DFT results

## corundum-type Mg4Ta2O9 (P-3c1), P-3c1 order with 67% unlike pairs
DFT-LDA results
remark: doubtful: it includes the strain energy of another functional's geometry
E − E(P-3c1 order, 50% unlike pairs): 63.56 meV/atom